When a selenium antisite on the cadmium site (SeCd) in ordered CdTe0.875Se0.125 [F-43m, #216] (site 16e at 0.13 0.13 0.13) is calculated with HSE06 (remark: further charges may be stable), the ZPL energy for electron capture by the +1 charge state is 1.12 eV, the E_rel (e⁻ capture at q = +1) is 0.49 eV, the mean energy of the phonons coupled to electron capture by a center of charge +1 is 17 meV, the lower limit of the Huang-Rhys parameter for electron capture at q = +1 is 29.1, the classical electron capture barrier ΔEb (initial charge +1) is 0.20 eV and the vertical emission energy for radiative electron capture by the +1 state is 0.63 eV. When interstitial H in Y6MoO12 [R-3] is calculated with HSE06 (remark: further charges may be stable), the emission linewidth at room temperature for hole capture by the 0 charge state is 0.72 eV. We ran r2SCAN with HSE06 band edges on La on Li's site in ferroelectric LiNbO3 [R3c] (remark: further charges may be stable) and found that its ZPL energy for electron capture by the +3 charge state is 4.29 eV, its E_rel (e⁻ capture at q = +3) is 1.04 eV, its mean energy of the phonons coupled to electron capture by a center of charge +3 is 63 meV, its lower limit of the Huang-Rhys parameter for electron capture at q = +3 is 16.6, its classical electron capture barrier ΔEb (initial charge +3) is 2.53 eV and its vertical emission energy for radiative electron capture by the +3 state is 3.25 eV. We ran r²SCAN on the (010) surface of Tl2Zn(SO4)2·6H2O [P21/c] (ending in O over H, from the bulk band edges) and found that its electron affinity χ is 1.68 eV.